First-principles data

At the LDA level, NaLiMn2Cl6 (R3) shows a compression modulus of 39 GPa.

According to PBEsol, Mn2NiPt6 (Fmmm) (remark: not the ground state) has a compression modulus of 240 GPa.

At the PBEsol level, Al4CuMo (P4/mmm) shows a compression modulus of 107 GPa.

At the PBEsol level, Al3Cu2Ni (P4/mmm) shows a compression modulus of 145 GPa.

At the GFN1-xTB (tight binding) level, AsB4P3 (P-43m) shows a compression modulus of 159 GPa.

According to PBEsol, BaNb2O6 (Pbam) has a compression modulus of 126 GPa.

According to PET-OMat-S (machine-learned potential), Hf4PdPt (P4/mmm) has a compression modulus of 139 GPa.

At the PBEsol level, Ga6Ir4Y (I-42m) shows a compression modulus of 151 GPa.

According to PBEsol, Al3AuGe2Y3 (P-62m) has a compression modulus of 91 GPa.

According to MACE-MPA-0 (machine-learned potential), Ge2Hf2Ru3SiZr (Amm2) has a compression modulus of 213 GPa.

According to r2SCAN, Cd2Co6Si3Zn (Cmmm) has a compression modulus of 183 GPa.

At the MACE-MPA-0 (machine-learned potential) level, B2CoFeLa (I-4m2) shows a compression modulus of 115 GPa.

At the r2SCAN level, BrCsFeI2 (C2/m) shows a compression modulus of 8 GPa.

At the MACE-MPA-0 (machine-learned potential) level, Ca5MnP4 (Cm) (remark: not the ground state) shows a compression modulus of 45 GPa.

According to optB88-vdW, AgAuBa4N2Rh2 (I4/mmm) has a compression modulus of 61 GPa.

According to PBEsol, HfFe2Al (P4/mmm) has a compression modulus of 183 GPa.